First-principles data

formula & symmetry & theory & result \\
\hline
Mn$_{3}$Fe$_{2}$SnP$_{6}$O$_{24}$ & P1, #1 & r2SCAN+U & magnetisation 0.13 T \\
SrCuSi4O10 & P4/ncc & r2SCAN+U & magnetisation 0.055 T \\
Au$_{2}$Sr$_{4}$Ba$_{3}$ & C2/m, #12 & DFT (r2SCAN) & magnetisation 0.013 T; spin polarisation at Fermi level -5 % \\
Pd$_{5}$Co & P$\bar{6}$2m, #189 & DFT (r2SCAN) & magnetisation 0.53 T; spin polarisation at Fermi level -73 % \\